La2BiInO7 [Imma], at 600 K by r2SCAN -> frequency at which the normalised accumulated lattice thermal conductivity reaches 50% 48 1/cm, frequency at which the normalised accumulated lattice thermal conductivity reaches 90% 131 1/cm